| compound | theory | remark | 298 K reaction enthalpy [kJ mol⁻¹] |
|---|---|---|---|
| the gas-phase oxidative addition CoH(PF3)3 + H2 → CoH3(PF3)3 | r²SCAN-D4//ωB97X-D3(BJ) | the same calculation in ωB97M-V missed its lab check on transition metals' reaction enthalpies | -94.1 |
| gas-phase ligand exchange between MoOF4 and SiCl4 to form MoOClF3 and SiCl3F | CCSD(T)//ωB97X-D3(BJ) | not checked against measurements | -40.1 |